DFT results

La2STe2 (100) surface (Cmc21), 9.0-Å-thick slab; N12-SX; ionization energy: 4.65 eV
Au2Sn3 (R-3c), (10-11) surface, 11.7 Å film; r²SCAN; work function: 4.48 eV
AlSiSrZn2 (I4mm), neutral Al vacancy defect, supercell of 25 atoms; HSE; density of states within about 0.4 eV of the Fermi level: 0.275 states/eV per atom
Ta5Ru (Cmmm), (010) surface, 13.7 Å film; WC (remark: doubtful: it includes the strain energy of another functional's geometry); surface energy: 2.88 J/m²
MnPd2Au (P4/mmm); r²SCAN; bulk modulus: 157 GPa
RuTa2 (001) surface (I4/mmm), 14.5-Å-thick slab; GGA-PBEsol; surface energy: 3.78 J/m²
Se6Sn2Zr, neutral antisite Zr on the Sn sublattice in a sheet, 36-atom supercell, referenced to the pure elements; r2SCAN+SOC (remark: doubtful: it includes the strain energy of another functional's geometry); formation energy: -3.66 eV
Mg2Pd3Sb (P-3m1), neutral Mg-on-Sb antisite, 36-atom cell; GGA-PBEsol; density of states within about 0.4 eV of the Fermi level: 0.365 states/eV per atom
BaMg2P2 (I4/mmm), Te incorporated on the P sublattice, 1 out of 18; optB88-vdW (remark: doubtful: it includes the strain energy of another functional's geometry); substitution energy: 0.43 eV
Co3Ni2O8 (C2/m); GGA-PBEsol; bulk modulus: 172 GPa
Ba3Pb5 (Cmcm); GGA-PBEsol; density of states within about 0.4 eV of the Fermi level: 0.489 states/eV per atom
TaTi5 (P-62m); GGA-PBEsol (remark: doubtful: the cell is unstable against strain in DFT); elastic constant C11: 40.88 GPa; elastic constant C12: 251.6 GPa; elastic constant C13: 94.53 GPa; elastic constant C33: 216.8 GPa; elastic constant C44: 22.26 GPa